crystal; case; method; remark; result
amorphous InGaZnO4; "Zn atom (neighbours O at 1.92, 1.93 and 2.01 Å; H at 1.66 Å; nearest metal Zn at 2.93 Å; 1.66 Å from the defect) at interstitial H (charge -1; as H on metal; nearest metals Zn at 1.7 Å, Zn at 1.7 Å, Ga at 2.8 Å, Zn at 3.4 Å and Ga at 3.5 Å)"; r2SCAN meta-GGA; "not checked against measurements; a learned potential made the glass; usually not the lowest form at this charge; includes a lasting rearrangement of the glass; without the cell's charged background, about 0.2 eV higher per unit of positive charge; with the core hole its sign may differ"; "initial-state contribution to the Zn 1s binding energy shift from the average over Zn atoms in the defect-free film -0.01 eV; defect-induced initial-state shift in the Zn 1s binding energy of the same atom 0.04 eV"
non-crystalline In-Zn oxide of metal composition In:Zn = 1:1; "Zn atom (bonded to 4 O; 2.46 Å from the defect) at interstitial H (charge -1; as H on metal; nearest metals Zn at 1.7 Å, In at 1.8 Å, Zn at 2.5 Å, In at 2.8 Å and Zn at 3.3 Å)"; r2SCAN meta-GGA; "not checked against measurements; a learned potential made the glass; usually not the lowest form at this charge; without the cell's charged background, about 0.2 eV higher per unit of positive charge; with the core hole its sign may differ"; "initial-state contribution to the Zn 1s binding energy shift from the average over Zn atoms in the defect-free film -0.02 eV; defect-induced initial-state shift in the Zn 1s binding energy of the same atom -0.23 eV"
a-In–Ga–Zn–O with cation ratio In:Ga:Zn = 1:3:2; "Zn atom (bonded to 4 O; 3.16 Å from the defect) at an O vacancy holding two H (charge 0; as two H on metals; the missing O was bonded to 2 Ga and 1 Zn; nearest metals Ga at 1.9 Å, Ga at 2.0 Å, Zn at 2.2 Å, Ga at 3.1 Å and Ga at 3.2 Å)"; r2SCAN meta-GGA; "not checked against measurements; a learned potential made the glass; with the core hole its sign may differ"; "initial-state contribution to the Zn 1s binding energy shift from the average over Zn atoms in the defect-free film 0.13 eV; defect-induced initial-state shift in the Zn 1s binding energy of the same atom -0.10 eV"
non-crystalline In-Zn oxide of metal composition In:Zn = 1:3; "Zn atom (bonded to 4 O; 2.45 Å from the defect) at an O vacancy holding one H (charge -1; as H on metal; the missing O was bonded to 1 In and 3 Zn; nearest metals Zn at 1.5 Å, Zn at 1.7 Å, Zn at 1.8 Å, Zn at 2.6 Å and Zn at 2.9 Å)"; r2SCAN meta-GGA; "not checked against measurements; a learned potential made the glass; metals trap two of the electrons, and in HSE06 such forms are almost never as stable as charge +1; without the cell's charged background, about 0.2 eV higher per unit of positive charge; with the core hole its sign may differ"; "initial-state contribution to the Zn 1s binding energy shift from the average over Zn atoms in the defect-free film -0.36 eV; defect-induced initial-state shift in the Zn 1s binding energy of the same atom 0.00 eV"
non-crystalline In-Zn oxide of metal composition In:Zn = 1:5; "Zn atom (bonded to 4 O; 3.12 Å from the defect) at an O vacancy holding one H (charge -1; as H on metal; the missing O was bonded to 4 Zn; nearest metals Zn at 1.8 Å, Zn at 1.9 Å, Zn at 2.1 Å, Zn at 2.7 Å and Zn at 3.1 Å)"; r2SCAN meta-GGA; "not checked against measurements; a learned potential made the glass; it may ionize in a larger cell; metals trap two of the electrons, and in HSE06 such forms are almost never as stable as charge +1; without the cell's charged background, about 0.2 eV higher per unit of positive charge; with the core hole its sign may differ"; "initial-state contribution to the Zn 1s binding energy shift from the average over Zn atoms in the defect-free film -0.06 eV; defect-induced initial-state shift in the Zn 1s binding energy of the same atom 0.13 eV"
amorphous In-Ga-Zn oxide (In:Ga:Zn = 1:3:6); "Zn atom (bonded to 3 O; 2.74 Å from the defect) at an O vacancy (charge 0; the missing O was bonded to 4 Zn; nearest metals Zn at 1.6 Å, Zn at 1.7 Å, Zn at 1.8 Å, Zn at 1.9 Å and Zn at 2.7 Å)"; r2SCAN meta-GGA; "not checked against measurements; a learned potential made the glass; with the core hole its sign may differ"; "initial-state contribution to the Zn 1s binding energy shift from the average over Zn atoms in the defect-free film 0.68 eV; defect-induced initial-state shift in the Zn 1s binding energy of the same atom 0.20 eV"
a-In–Ga–Zn–O with cation ratio In:Ga:Zn = 5:1:6; "Zn atom (bonded to 5 O; 3.18 Å from the defect) at interstitial H (charge -1; as H on metal; nearest metals In at 1.9 Å, Zn at 1.9 Å, Zn at 2.4 Å, In at 2.5 Å and Ga at 3.2 Å)"; r2SCAN meta-GGA; "not checked against measurements; a learned potential made the glass; usually not the lowest form at this charge; without the cell's charged background, about 0.2 eV higher per unit of positive charge; with the core hole its sign may differ"; "initial-state contribution to the Zn 1s binding energy shift from the average over Zn atoms in the defect-free film -0.44 eV; defect-induced initial-state shift in the Zn 1s binding energy of the same atom -0.10 eV"
a-In–Ga–Zn–O with cation ratio In:Ga:Zn = 2:1:2; "Zn atom (neighbours O at 1.99, 2.03, 2.06, 2.12 and 2.18 Å; nearest metal Ga at 2.90 Å), defect-free, melt-quenched sample 1"; r2SCAN meta-GGA; "not checked against measurements; a learned potential made the glass"; initial-state contribution to the Zn 1s binding energy shift from the average over Zn atoms in the defect-free film -0.32 eV
amorphous In-Ga-Zn oxide (In:Ga:Zn = 1:1:4); "Zn atom (bonded to 5 O; to 4 O without the defect; 2.57 Å from the defect) at interstitial H (charge +1; as a hydroxyl; nearest metals Zn at 2.3 Å, Zn at 2.4 Å, Zn at 2.5 Å, Zn at 2.6 Å and In at 2.7 Å)"; r2SCAN meta-GGA; "not checked against measurements; a learned potential made the glass; without the cell's charged background, about 0.2 eV higher per unit of positive charge; with the core hole its sign may differ"; "initial-state contribution to the Zn 1s binding energy shift from the average over Zn atoms in the defect-free film -0.20 eV; defect-induced initial-state shift in the Zn 1s binding energy of the same atom 0.02 eV"
a-In–Ga–Zn–O with cation ratio In:Ga:Zn = 2:2:1; "Zn atom (bonded to 4 O; 2.55 Å from the defect) at interstitial H (charge -1; as a hydroxyl; nearest metals Zn at 2.4 Å, Zn at 2.5 Å, In at 2.8 Å, In at 2.9 Å and In at 2.9 Å)"; r2SCAN meta-GGA; "not checked against measurements; a learned potential made the glass; metals trap two of the electrons, and in HSE06 such forms are almost never as stable as charge +1; includes a lasting rearrangement of the glass; without the cell's charged background, about 0.2 eV higher per unit of positive charge; with the core hole its sign may differ"; "initial-state contribution to the Zn 1s binding energy shift from the average over Zn atoms in the defect-free film -0.16 eV; defect-induced initial-state shift in the Zn 1s binding energy of the same atom -0.06 eV"
amorphous In-Ga-Zn oxide (In:Ga:Zn = 2:1:3); "Zn atom (bonded to 4 O; 3.66 Å from the defect) at an O vacancy holding one H (charge -1; as H on metal; the missing O was bonded to 1 In, 2 Ga and 1 Zn; nearest metals Ga at 1.3 Å, In at 1.7 Å, Zn at 2.7 Å, Ga at 3.1 Å and Zn at 3.3 Å)"; r2SCAN meta-GGA; "not checked against measurements; a learned potential made the glass; metals trap two of the electrons, and in HSE06 such forms are almost never as stable as charge +1; without the cell's charged background, about 0.2 eV higher per unit of positive charge; with the core hole its sign may differ"; "initial-state contribution to the Zn 1s binding energy shift from the average over Zn atoms in the defect-free film 0.11 eV; defect-induced initial-state shift in the Zn 1s binding energy of the same atom -0.08 eV"
a-In–Ga–Zn–O with cation ratio In:Ga:Zn = 1:2:1; "Zn atom (neighbours O at 1.92, 1.96 and 1.99 Å; H at 1.69 Å; nearest metal Ga at 2.91 Å; 1.69 Å from the defect) at an O vacancy holding one H (charge -1; as H on metal; the missing O was bonded to 1 Ga and 3 Zn; nearest metals Zn at 1.7 Å, Zn at 1.8 Å, Zn at 2.3 Å, Ga at 2.8 Å and In at 3.5 Å)"; r2SCAN meta-GGA; "not checked against measurements; a learned potential made the glass; metals trap two of the electrons, and in HSE06 such forms are almost never as stable as charge +1; without the cell's charged background, about 0.2 eV higher per unit of positive charge; with the core hole its sign may differ"; "initial-state contribution to the Zn 1s binding energy shift from the average over Zn atoms in the defect-free film 0.60 eV; defect-induced initial-state shift in the Zn 1s binding energy of the same atom 0.84 eV"
a-In–Ga–Zn–O with cation ratio In:Ga:Zn = 3:1:1; "Zn atom (bonded to 4 O; 2.74 Å from the defect) at an O vacancy holding one H (charge +1; as H on metal; the missing O was bonded to 1 In and 3 Zn; nearest metals In at 2.0 Å, Zn at 2.1 Å, Zn at 2.2 Å, Zn at 2.7 Å and Zn at 3.2 Å)"; r2SCAN meta-GGA; "not checked against measurements; a learned potential made the glass; without the cell's charged background, about 0.2 eV higher per unit of positive charge; with the core hole its sign may differ"; "initial-state contribution to the Zn 1s binding energy shift from the average over Zn atoms in the defect-free film 0.23 eV; defect-induced initial-state shift in the Zn 1s binding energy of the same atom 0.09 eV"
a-In–Ga–Zn–O with cation ratio In:Ga:Zn = 5:1:3; "Zn atom (bonded to 4 O; 3.53 Å from the defect) at an O vacancy (charge 0; the missing O was bonded to 1 Ga and 2 Zn; nearest metals Ga at 1.6 Å, Zn at 1.7 Å, Zn at 1.8 Å, In at 3.0 Å and Ga at 3.4 Å)"; r2SCAN meta-GGA; "not checked against measurements; a learned potential made the glass; with the core hole its sign may differ"; "initial-state contribution to the Zn 1s binding energy shift from the average over Zn atoms in the defect-free film 0.55 eV; defect-induced initial-state shift in the Zn 1s binding energy of the same atom -0.01 eV"
a-In–Ga–Zn–O with cation ratio In:Ga:Zn = 2:1:1; "Zn atom (bonded to 4 O; 2.82 Å from the defect) at interstitial H (charge -1; as a hydroxyl; nearest metals Ga at 2.3 Å, Zn at 2.5 Å, In at 2.7 Å, In at 2.8 Å and Zn at 2.8 Å)"; r2SCAN meta-GGA; "not checked against measurements; a learned potential made the glass; it may ionize in a larger cell; metals trap two of the electrons, and in HSE06 such forms are almost never as stable as charge +1; includes a lasting rearrangement of the glass; without the cell's charged background, about 0.2 eV higher per unit of positive charge; with the core hole its sign may differ"; "initial-state contribution to the Zn 1s binding energy shift from the average over Zn atoms in the defect-free film 0.15 eV; defect-induced initial-state shift in the Zn 1s binding energy of the same atom 0.11 eV"
a-In–Ga–Zn–O with cation ratio In:Ga:Zn = 3:1:2; "Zn atom (bonded to 4 O; 3.09 Å from the defect) at an O vacancy holding one H (charge +1; as H on metal; the missing O was bonded to 3 In; nearest metals In at 2.0 Å, In at 2.3 Å, In at 2.5 Å, Zn at 3.6 Å and In at 3.7 Å)"; r2SCAN meta-GGA; "not checked against measurements; a learned potential made the glass; without the cell's charged background, about 0.2 eV higher per unit of positive charge; with the core hole its sign may differ"; "initial-state contribution to the Zn 1s binding energy shift from the average over Zn atoms in the defect-free film 0.19 eV; defect-induced initial-state shift in the Zn 1s binding energy of the same atom -0.03 eV"
amorphous Ga-Zn oxide (Ga:Zn = 1:5); "Zn atom (bonded to 3 O and 1 H; to 4 O without the defect; 1.74 Å from the defect) at an O vacancy holding one H (charge +1; as H on metal; the missing O was bonded to 2 Ga and 1 Zn; nearest metals Ga at 1.7 Å, Zn at 1.8 Å, Ga at 3.0 Å, Zn at 3.5 Å and Zn at 3.5 Å)"; r2SCAN meta-GGA; "not checked against measurements; a learned potential made the glass; includes a lasting rearrangement of the glass; without the cell's charged background, about 0.2 eV higher per unit of positive charge; with the core hole its sign may differ"; "initial-state contribution to the Zn 1s binding energy shift from the average over Zn atoms in the defect-free film 0.42 eV; defect-induced initial-state shift in the Zn 1s binding energy of the same atom 0.57 eV"